Computed values

1. trigonal gold aluminum selenide (AuAlSe₂) (P3m1, no. 156): revPBE density of electronic states g(E) within roughly 0.2 eV on either side of the Fermi level 0.158 states/eV per atom
2. BC2As (Pmm2), -1% biaxial strain in the (100) plane: GGA-PBEsol density of electronic states g(E) within roughly 0.2 eV on either side of the Fermi level 0.015 states/eV per atom, strain-induced change in total energy 3.799 meV per atom, direction-averaged in-plane stress σ_ip (positive for tension) -6.632 GPa
3. monoclinic WMoGeSi₃ (Cm, no. 8), under uniaxial strain of +4.5% in the [100] direction, other dimensions fixed: GGA-PBEsol density of electronic states g(E) within roughly 0.2 eV on either side of the Fermi level 0.182 states/eV per atom, strain-induced change in total energy 37.17 meV per atom, uniaxial stress (tension positive) 17.95 GPa
4. CoRh2NiAl4 (I4mm): optB88-vdW density of electronic states g(E) within roughly 0.2 eV on either side of the Fermi level 0.442 states/eV per atom
5. L10 MnGa (P4/mmm): GGA-PBEsol density of electronic states g(E) within roughly 0.2 eV on either side of the Fermi level 0.464 states/eV per atom, average Fermi velocity 5.217 10⁵ m/s, spin polarization P close to the Fermi level -25.65 %, highest spin moment of any atom 2.429 μB
6. orthorhombic lanthanum chromium germanide (LaCrGe₂) (Cmcm, no. 63), +3.38% shear deformation between [100] and [001]: GGA-PBEsol density of electronic states g(E) within roughly 0.2 eV on either side of the Fermi level 0.639 states/eV per atom, spin polarization P close to the Fermi level -13.53 %, highest spin moment of any atom 2.708 μB, strain-induced change in total energy 1.409 meV per atom, shear stress 0.599 GPa
7. orthorhombic Ti₂V₂Si₃Hf (Pmmm, no. 47): r²SCAN+rVV10 density of electronic states g(E) within roughly 0.2 eV on either side of the Fermi level 0.690 states/eV per atom
8. hexagonal indium carbide (InC) (P6₃/mmc, no. 194): optB86b-vdW density of electronic states g(E) within roughly 0.2 eV on either side of the Fermi level 0.500 states/eV per atom, average Fermi velocity 6.090 10⁵ m/s
9. rhombohedral palladium cobalt selenide (PdCoSe₂) (R-3m, no. 166): GGA-PBEsol density of electronic states g(E) within roughly 0.2 eV on either side of the Fermi level 0.899 states/eV per atom, average Fermi velocity 2.422 10⁵ m/s
10. tetragonal ordered Sn₀.₂₅Ge₀.₇₅ (P-4m2, no. 115): GGA-PBE (remark: doubtful) density of electronic states g(E) within roughly 0.2 eV on either side of the Fermi level 0.050 states/eV per atom
11. rhombohedral ordered InTe₀.₅S₀.₅ (R-3m, no. 166): rSCAN density of electronic states g(E) within roughly 0.2 eV on either side of the Fermi level 0.506 states/eV per atom, average Fermi velocity 6.893 10⁵ m/s
12. rhombohedral NbSSe (R3m, no. 160), using the MoSSe cell parameters: PBE+D3(BJ) density of electronic states g(E) within roughly 0.2 eV on either side of the Fermi level 0.818 states/eV per atom, average Fermi velocity 2.588 10⁵ m/s
13. Nb2CSi (Pmmn), at 3 GPa: r²SCAN density of electronic states g(E) within roughly 0.2 eV on either side of the Fermi level 0.495 states/eV per atom
14. LiMgIn2 (F-43m), at 3 GPa: optB88-vdW density of electronic states g(E) within roughly 0.2 eV on either side of the Fermi level 0.479 states/eV per atom, average Fermi velocity 9.552 10⁵ m/s
15. cubic lead iron cobalt oxide (Pb₂FeCoO₆) (Fm-3m, no. 225), at 12 gigapascals: rSCAN density of electronic states g(E) within roughly 0.2 eV on either side of the Fermi level 0.536 states/eV per atom, spin polarization P close to the Fermi level -3.40 %, highest spin moment of any atom 2.972 μB
16. InFeNP (Pmm2), +3% biaxial strain in the (001) plane, other dimensions held: rev-vdW-DF2 density of electronic states g(E) within roughly 0.2 eV on either side of the Fermi level 0.602 states/eV per atom, average Fermi velocity 3.336 10⁵ m/s